{"compound": "VMo2O6", "space_group": "Pmn21", "method": "r2SCAN+U", "formation enthalpy [eV per atom]": -2.18}
{"compound": "ordered In₁.₅Ga₀.₅O₃", "space_group": "Ia3̄", "method": "r2SCAN+rVV10", "shear modulus [GPa]": 72, "elastic modulus (E) [GPa]": 191}
{"compound": "Cd₅OS₄", "space_group": "I4̄", "system": "temperature: 300", "method": "Boltzmann equation in r2SCAN+rVV10", "r2SCAN BTE lattice thermal conductivity at 300 K, averaged over x, y and z [W m-1 K-1]": 5.18, "smallest eigenvalue of the κ_L tensor at 300 K (r2SCAN-BTE) [W m-1 K-1]": 4.24, "max/min LTC anisotropy at 300 K (DFT-r2SCAN + BTE)": 1.33, "r2SCAN BTE mode-averaged phonon linewidth normalized by frequency at 300 K [%]": 1.13, "proportion of κ_L due to wave-like phonon tunnelling at 300 K (Boltzmann equation, r2SCAN) [%]": 2.27}
{"compound": "Cs₂GeTe₃O₁₂", "space_group": "R3̄m", "method": "r2SCAN meta-GGA", "bulk modulus B [GPa]": 137}
{"compound": "In₃Au₃Sr", "space_group": "Pmmn", "method": "r2SCAN meta-GGA", "crystallographic density D_x [g/cm³]": 10.35, "energy relative to competing phases [meV atom⁻¹]": -24, "E_coh [eV per atom]": 3.30, "electronic density of states at the Fermi level N(E_F) [per eV per atom]": 0.34}
{"compound": "Nb6RhPd", "space_group": "Pm-3", "system": "(321) surface", "method": "r2SCAN meta-GGA", "WF [eV]": 3.89}
{"compound": "BiNaO₂", "space_group": "C2/c", "system": "temperature: 300, grain: 20", "method": "DFT (PBEsol)", "lattice thermal conductivity along the most conductive direction at 300 K from the Boltzmann transport equation with PBEsol [W m-1 K-1]": 2.93, "PBEsol-BTE mean phonon thermal conductivity at 300 K neglecting phonon-isotope scattering [W m-1 K-1]": 2.12, "τ_4ph⁻¹/τ_tot⁻¹ of heat-carrying modes (300 K, BTE, PBEsol) [%]": 12.3, "PBEsol BTE phonon MFP at 50% thermal conductivity accumulation at 300 K [nm]": 14.0, "phonon thermal conductivity in the a direction at 300 K from the BTE with PBEsol force constants [W m-1 K-1]": 2.00, "κ_L along b at 300 K (BTE, PBEsol) [W m-1 K-1]": 1.43}
{"compound": "LiSbO₃", "space_group": "R3̄", "method": "a thermal average over PBEsol's bands (fitted to HSE06's)", "hole transport effective mass m*_σ from HSE06 bands [m_0]": 5.368}
{"compound": "BeZn₃Se₄", "space_group": "P4̄3m", "method": "HSE06 hybrid DFT", "computed bandgap energy [eV]": 2.93}
{"compound": "Ni2P2O7", "space_group": "C2/m", "method": "r2SCAN+U", "remark": "without LO-TO splitting", "highest optical phonon frequency at Γ [cm⁻¹]": 1166}
{"compound": "Ga₄Sr₂Ba", "space_group": "Immm", "method": "r2SCAN meta-GGA", "crystallographic density D_x [g/cm³]": 4.63, "energy relative to competing phases [meV atom⁻¹]": 31, "E_coh [eV per atom]": 2.94, "electronic density of states at the Fermi level N(E_F) [per eV per atom]": 0.75}
{"compound": "In₂AgY", "space_group": "Cmcm", "system": "(170) surface plane", "method": "r2SCAN meta-GGA", "WF [eV]": 4.01}
{"compound": "Cd₄RbP₃", "space_group": "P4/mmm", "method": "r2SCAN+rVV10", "maximum directional lattice thermal conductivity at 300 K from the Boltzmann transport equation with r2SCAN [W m-1 K-1]": 1.59}
{"compound": "ScAg₆F₁₂", "space_group": "R3̄", "method": "r2SCAN meta-GGA", "remark": "the magnetic order is undecided", "largest atomic magnetic moment [μ_B]": 0.32, "magnetization [T]": 0.12, "E(lowest non-FM order) − E(FM) [meV per magnetic atom]": 4}
{"compound": "SrTiB₂O₆", "space_group": "R3̄", "method": "r2SCAN+rVV10", "shear modulus [GPa]": 55, "elastic modulus (E) [GPa]": 145}
{"compound": "Hf₂CN", "space_group": "R3̄m", "system": "pair: C N", "method": "a learned potential, in random cells that it relaxed and DFT didn't", "MLFF-predicted energy of ordering for MLFF-relaxed structures not relaxed in DFT [meV atom⁻¹]": 4}